Computed values

Compound & Space group & Functional & Remark & Calculated k-mesh bandgap (can be wider than the actual bandgap, values under 0.1 eV given as 0) [eV] \\
\hline
GdCdZn10 & Imma & PBE+U & - & 0.00 \\
monoclinic Fe$_{2}$HgZn$_{4}$ & P2/m, No. 10 & DFT-PBE & - & 0.00 \\
GaFeAg2F7 & Imma, no. 74 & DFT-r2SCAN & - & 0.00 \\
tetragonal Rb$_{2}$KMnF$_{6}$ & I4/mmm, No. 139 & DFT-r2SCAN & - & 0.95 \\
TbMnB4 & Pbam & DFT-PBE & 4f levels left out & 0.00 \\
orthorhombic CsAg$_{3}$Co$_{4}$F$_{12}$ & Amm2, No. 38 & DFT-r2SCAN & - & 1.52 \\
trigonal Ti$_{3}$Nb$_{2}$Mn$_{7}$ & P$\bar{3}$m1, No. 164 & DFT-PBE & - & 0.00 \\
monoclinic NbVSi$_{4}$ & P2, No. 3 & DFT-PBE & - & 0.00 \\